ordered Ga0.5Al0.5Sb0.75As0.25 in Fmm2 by HSE06@PBE → calculated electronic band gap 0.79 eV
Cu2InGaO4 in P-3m1, neutral In vacancy, 32-atom cell, from the pure elements by DFT (PBEsol) → E_form 5.58 eV
InBP2 in P3m1, (11-20) surface, 3.7 Å film by PBE+D3(BJ) (remark: doubtful: it includes the strain energy of another functional's geometry) → γ_surf 0.31 J m⁻²
Si3CGe2 in I-4m2, neutral point defect Ge(Si) (next to 2 C), 30-atom host supercell by DFT-LDA → N(E) within ~0.4 eV of E_F 0.134 states/eV per atom
Pd3AgCo10 in Pm by EAM (force field) → VRH shear modulus G 57.76 GPa, aggregate Young's modulus Y (VRH) 155.9 GPa, highest Gamma-point phonon wavenumber of the calculated cell 291.8 cm^-1, enthalpy of mixing ΔH_mix from the R-3m end members Co5Pd2 and Co5Ag2 6.538 meV atom⁻¹, ν (Hill average) 0.349, speed of sound (longitudinal, polycrystalline) 5.103 km/s
HgCdBeSe3 in P3m1, point defect Li(Be), site fraction 1/4 by AM05 → calculated largest gap near E_F 0.340 eV, calculated gap between the highest occupied and lowest unoccupied levels 0.000 eV
ordered Ga0.5Al0.5Sb in R3m, point defect Ti(Al), site fraction 1/7 by DFT (PBEsol) → calculated largest gap near E_F 0.412 eV, calculated gap between the highest occupied and lowest unoccupied levels 0.000 eV
ZnAlInO4 in R3m by DFT (PBE) → lattice constant a 3.292 angstrom, c 25.92 angstrom, theoretical density 5.552 g cm⁻³, mean nearest-neighbour (NN) spacing 1.968 angstrom, shortest interatomic contact 1.895 angstrom
antimony triselenide (Sb2Se3) in Pnma, freestanding sheet, layer count 2 by DFT-LDA → calculated electronic band gap 0.71 eV [experiment: bulk Sb2Se3 (orthorhombic, Pnma): band gap 1.2 eV]
rutile-type ruthenium(IV) oxide(001) slab, slab thickness = 6.2 Å by DFT (PBE) (remark: doubtful: it includes the strain energy of another functional's geometry) → γ_surf 1.64 J m⁻²
ZnCdMgTe3 in P3m1, point defect Bi(Te) (next to 4 Cd), site fraction 1/18 by r2SCAN meta-GGA (remark: doubtful: the moment doesn't fit the electron count, so bands are partly filled on this k-mesh) → total magnetization of the cell 0.556 Bohr magnetons, largest local spin magnetic moment μ_spin 0.108 Bohr magnetons
ZrSSe in P3m1, freestanding sheet, 1 layer thick by rev-vdW-DF2 → calculated smallest valence-to-conduction band gap at the same k-point 1.252 eV